First-principles data

When the capture of a free electron by vapor-phase IrBr(CO)2 with dissociation to IrBr(CO)⁻ + CO is calculated with r2SCAN-D4//ωB97X-D3(BJ) (remark: not checked against measurements), the thermochemical threshold Eth(0 K) is -0.38 eV.
We ran B2GP-PLYP-D3(BJ)//ωB97X-D3(BJ) on the gas-phase reaction e + YCl2(NCO) → YCl(NCO) + Cl⁺ + 2e (remark: not checked against measurements) and found that its thermochemical threshold Eth(0 K) is 18.13 eV.
We ran CCSD(T)//ωB97X-D3(BJ) on the gas-phase dissociative ionization e⁻ + CHF=CH → C2HF + H⁺ + 2 e⁻ (parent molecule: 2-fluorovinyl radical) (remark: not checked against measurements) and found that its thermochemical threshold Eth(0 K) is 15.63 eV.
We ran r2SCAN-D4//ωB97X-D3(BJ) on the gas-phase dissociative ionization e⁻ + CoCp(C2H4) → CoCp + C2H4⁺ + 2 e⁻ (remark: not checked against measurements) and found that its thermochemical threshold Eth(0 K) is 12.38 eV.
We ran PBE0-D3(BJ)//ωB97X-D3(BJ) on the gas-phase reaction e + TiBr2 → TiBr + Br⁺ + 2e (remark: not checked against measurements) and found that its thermochemical threshold Eth(0 K) is 16.06 eV.
When the gas-phase dissociative ionization e⁻ + Nb(NMe2)4 → Nb(NMe2)3 + NMe2⁺ + 2 e⁻ is calculated with ωB97M-V//ωB97X-D3(BJ) (remark: not checked against measurements; a ground state's spin is unsure; the ion is taken intact, though it has a lower isomer), the thermochemical threshold Eth(0 K) is 12.40 eV.
We ran PBE0-D3(BJ)//ωB97X-D3(BJ) on the gas-phase ion-pair formation e⁻ + StBu → tBu⁺ + S⁻ + e⁻ (parent molecule: tert-butanethiyl radical) (remark: not checked against measurements) and found that its thermochemical threshold Eth(0 K) is 7.57 eV.
We ran PBE0-D3(BJ)//ωB97X-D3(BJ) on the gas-phase ion-pair formation e⁻ + SrBr → Sr⁺ + Br⁻ + e⁻ (remark: not checked against measurements) and found that its thermochemical threshold Eth(0 K) is 6.13 eV.